crystal	symmetry	functional	formation energy [eV/atom]
Li3TaS4	I-42m	r²SCAN+rVV10	-1.34
LiCa2CuP2	Pnma	r2SCAN	-1.06